Computed values

r2SCAN run on U2GaAl3 (R-3m) finished: charge-current spin polarization Pj (majority spin positive) = 0.00 %, lowest plasma frequency ωp along any direction = 2.31 eV, maximum plasma frequency over all directions = 2.35 eV, ρλ product = 22.0 10⁻¹⁶ Ω m², ρ × λ (best axis) = 21.8 10⁻¹⁶ Ω m², resistivity times electron mean free path along the axis where the product is largest = 22.2 10⁻¹⁶ Ω m²
r2SCAN run on Heusler Co2NbAl finished: charge-current spin polarization Pj (majority spin positive) = 100 %, lowest plasma frequency ωp along any direction = 3.03 eV, maximum plasma frequency over all directions = 3.03 eV, ρλ product = 25.9 10⁻¹⁶ Ω m², ρ × λ (best axis) = 25.9 10⁻¹⁶ Ω m², resistivity times electron mean free path along the axis where the product is largest = 25.9 10⁻¹⁶ Ω m²
r2SCAN run on Fe5Co6Al (Immm) finished: charge-current spin polarization Pj (majority spin positive) = 94 %, lowest plasma frequency ωp along any direction = 5.79 eV, maximum plasma frequency over all directions = 6.08 eV, ρλ product = 13.7 10⁻¹⁶ Ω m², ρ × λ (best axis) = 13.0 10⁻¹⁶ Ω m², resistivity times electron mean free path along the axis where the product is largest = 14.8 10⁻¹⁶ Ω m²
r2SCAN run on WIr2 (Pnma) finished: charge-current spin polarization Pj (majority spin positive) = 0.00 %, lowest plasma frequency ωp along any direction = 2.60 eV, maximum plasma frequency over all directions = 3.27 eV, ρλ product = 30.5 10⁻¹⁶ Ω m², ρ × λ (best axis) = 23.4 10⁻¹⁶ Ω m², resistivity times electron mean free path along the axis where the product is largest = 37.4 10⁻¹⁶ Ω m²